Computed values

| formula | symmetry | theory | bulk modulus K [GPa] |
|---|---|---|---|
| Cu4NiS4 | I-42m | r²SCAN | 86 |
| Sr3Zn | P4/mmm | r²SCAN | 17 |
| Sr4As2Te | Fd-3m | r2SCAN+rVV10 | 31 |
| Zr6C3N2 | C2/m | r²SCAN | 204 |
| Pd(SO4)2 | C2/m | r2SCAN+rVV10 | 22 |
| YAu6In | C2/m | r²SCAN | 117 |
| SrIr2Zn5 | Immm | r²SCAN | 50 |
| Ba2ZnF6 | I4/mmm | r²SCAN | 67 |
| LiWSbO6 | Pbcn | r²SCAN | 92 |
| Ti2AlSi3 | Amm2 | r²SCAN | 133 |
| ordered W0.5Mo0.5O3 | Amm2 | r²SCAN | 130 |
| SrLaPt2Ge4 | Amm2 | r²SCAN | 93 |
| Nb3Ru2Au | P4/mmm | r²SCAN | 216 |
| Ca2CoWO6 | C2/m | r2SCAN+U | 154 |
| pyrochlore Mn2Sc2O7 | - | r2SCAN+U | 225 |
| In3Te4 | R-3m | r2SCAN+rVV10 | 34 |
| Y2MgIr2 | Immm | r²SCAN | 107 |
| Ca2Au | Pnma | r²SCAN | 39 |
| AgSn5Te6 | C2/m | r2SCAN+rVV10 | 49 |
| Sc2Ru3In | Cmmm | r²SCAN | 162 |
| ScHfCoRh | F-43m | r²SCAN | 149 |
| LaCoGaN | P4/nmm | r²SCAN | 121 |
| olivine-type Ca2SnS4 | - | r2SCAN+rVV10 | 44 |
| BaV13O18 | P-1 | r2SCAN+U | 159 |